First-principles data

We ran transition-state theory on HSE06-D3(BJ)//r2SCAN+rVV10 on the reaction N-H* + RuCpEt(CO)2 → N-RuEt(CO)2* + CpH (RuCpEt(CO)2 = dicarbonyl(cyclopentadienyl)(ethyl)ruthenium) on non-crystalline Si3N4 with 4.3 surface NH2 and 4.3 surface NH per square nanometer (1.16 nm² cell, gas at 10 Pa) (remark: not checked against measurements; its edge-sharing tetrahedra may be unusually reactive; one patch of a glass that a learned potential made; the slab has a lower form) and found that its Arrhenius desorption energy E_des of the gaseous product, T = 250 °C is 0.58 eV and its log10 k in s⁻¹ for the product desorption step at 250 °C is 11.4. When the reaction O-H* + SiMe3(NEt2) → O-SiMe3* + HNEt2 (SiMe3(NEt2) = (diethylamino)trimethylsilane) on amorphous SiO2 with 4.1 OH/nm² (1.45 nm² cell, gas at 10 Pa) is calculated with transition-state theory on HSE06-D3(BJ)//r2SCAN+rVV10 (remark: not checked against measurements; one patch of a glass that a learned potential made; the reference surface relaxed to a lower form; the slab has a lower form), the Arrhenius desorption energy E_des of the gaseous product, T = 250 °C is 0.52 eV and the log10 k in s⁻¹ for the product desorption step at 250 °C is 11.6. When the reaction [C4H9S]* + HfCp2Cl2 → Cl* + [C4H9S]Hf(C5H5)2Cl (HfCp2Cl2 = dichlorobis(cyclopentadienyl)hafnium) at a full inhibitor layer of butanethiol (bound by BuSH + OH* → C4H9S* + H2O; 3.3 per nm²) on amorphous HfO2 with 6.7 OH/nm² (1.19 nm² cell, gas at 10 Pa) is calculated with transition-state theory on optB88-vdW//r2SCAN+rVV10 (remark: not checked against measurements; one patch of a glass that a learned potential made; the separated products may be too high; with estimated vibrations), the Arrhenius desorption energy E_des of the gaseous product, T = 250 °C is 1.15 eV and the log10 k in s⁻¹ for the product desorption step at 250 °C is 9.5. We ran transition-state theory on r2SCAN+rVV10 on the reaction [C2H3O2]* + Mo(MeCp)(CO)2(NO) → [C2H3O2]Mo(MeCp)(CO)(NO)* + CO (Mo(MeCp)(CO)2(NO) = dicarbonyl(methylcyclopentadienyl)(nitrosyl)molybdenum) at a full inhibitor layer of acetic acid (bound by AcOH + OH* → C2H3O2* + H2O; 5.4 per nm²), less one molecule per cell, on amorphous Al2O3 with 7.2 OH/nm² (1.11 nm² cell, gas at 10 Pa) (remark: not checked against measurements; one patch of a glass that a learned potential made; the reference layer relaxed to a lower form; the slab has a lower form; with estimated vibrations) and found that its Arrhenius desorption energy E_des of the gaseous product, T = 250 °C is 0.16 eV, its log10 of the frequency factor for desorption of the gaseous product in s⁻¹ at 250 °C is 13.8 and its log10 k in s⁻¹ for the product desorption step at 250 °C is 12.2. We ran transition-state theory on ωB97M-V//r2SCAN+rVV10 on the reaction O-H* + MoF6 → O-MoF5* + HF (with that O pulled off the surface in the product's settled form) on amorphous TiO2 with 4.1 OH per nm² (1.46 nm² cell, gas at 10 Pa) (remark: not checked against measurements; one patch of a glass that a learned potential made; with estimated vibrations) and found that its Arrhenius desorption energy E_des of the gaseous product, T = 250 °C is 0.33 eV and its log10 k in s⁻¹ for the product desorption step at 250 °C is 12.4.